crystal  space group  system  theory  remark  highest phonon wavenumber at q = 0 (without LO–TO splitting) [cm⁻¹]
Zr3ScAu4  I4mm  -  DFT (r2SCAN)  without LO-TO splitting  234
ZnAlAsS  R3m  +3% isotropic strain within the (10-10) plane  DFT-PBEsol  without LO-TO splitting  378
Ga2SnPbSe2  Cm  in the Ga2SnGeSe2 lattice  r2SCAN+rVV10  without LO-TO splitting  251
Sc3Ni2Zn  P4/mmm  (100) plane strained biaxially by +2.4%, remaining dimensions unchanged  PET-OMat-S (machine-learned potential)  without LO-TO splitting  238